ordered Rb₂PdSe₁.₅S₀.₅ (Cm) by HSE06 (remark: doubtful) -> mean electron effective mass 0.61 m_e